{"compound": "ordered Mg0.25Zn0.75Se", "space_group": "P3m1, No. 156", "method": "GGA-PBEsol", "volume [Å³ per atom]": 23.3}
{"compound": "ordered Mg0.4Cd0.4Zn0.2S", "space_group": "P1, No. 1", "system": "P1 atomic arrangement with 55% mixed pairs", "method": "HSE", "energy relative to the Cm order [meV/atom]": -1.082}
{"compound": "Pu", "space_group": "Fddd, No. 70", "system": "(010)-plane biaxial strain: +2.4%", "method": "TASK", "calculated band gap [eV]": 0.00, "experiment": "unstrained Pu (γ, orthorhombic, Fddd): band gap = 0 eV (metallic, no gap)"}
{"compound": "Au5CaSi2", "space_group": "Immm, No. 71", "system": "-1% [010] uniaxial strain", "method": "r²SCAN", "calculated band gap [eV]": 0.00}
{"compound": "FeHOSe", "space_group": "Pm, No. 6", "system": "(010)-plane biaxial strain: -3%", "method": "r²SCAN", "remark": "doubtful", "spin polarisation near the Fermi level [%]": 13.06}
{"compound": "ordered Sn0.5Ge0.5O", "space_group": "Pc, No. 7", "system": "(010)-plane biaxial strain: -0.5%", "method": "HSE", "onset of strong absorption (10 per μm) [eV]": 3.650, "reflectance at 589 nm [%]": 18.70, "refractive index at 589 nm": 2.524, "extinction coefficient at 589 nm": 0.000, "refractive index at 193 nm": 1.763, "extinction coefficient at 193 nm": 1.300}
{"compound": "C15 CaPt2", "space_group": "Fd-3m, No. 227", "method": "DFT-LDA", "volume [Å³ per atom]": 17.8}
{"compound": "LaYGeN2O2", "space_group": "P3m1", "method": "DFT-LDA", "calculated band gap [eV]": 1.59}
{"compound": "CInYb3", "space_group": "Pm-3m, No. 221", "system": "uniaxial strain ∥ [111]: -1.5%, transverse dimensions constant", "method": "GAM", "remark": "4f levels left out", "calculated band gap [eV]": 0.00}
{"compound": "Cr7Mo4Ta2V2W", "space_group": "I-42m, No. 121", "method": "r²SCAN", "calculated band gap [eV]": 0.00}
{"compound": "Mn2Cu9Sb", "space_group": "P4/mmm", "system": "at 4.5 GPa", "method": "OFR2", "volume [Å³ per atom]": 12.4}
{"compound": "BaO6Ta2", "space_group": "C2/m, No. 12", "method": "HSE", "electron effective mass [electron masses]": 1.05}
{"compound": "alpha′-CoFe", "system": "(110)-plane biaxial strain: +3%", "method": "GGA-PBEsol", "orbital moment of the most magnetic element [μB]": 0.056, "energy relative to the unstrained cell [meV/atom]": 22.80, "mean in-plane stress, positive in tension [GPa]": 10.73}
{"compound": "AgGaMn2Se4", "space_group": "I-42m, No. 121", "system": "in the unit cell of AgZn2GaSe4", "method": "HSE", "magnetic moment [μB per atom]": 1.25}
{"compound": "As3Ca3Mg6NSb2", "space_group": "P31m, No. 157", "method": "HSE", "formation energy [eV per atom]": -0.91}
{"compound": "S6Te2VW3", "space_group": "Imm2, No. 44", "method": "HSE06+D3(BJ)", "calculated band gap [eV]": 0.00}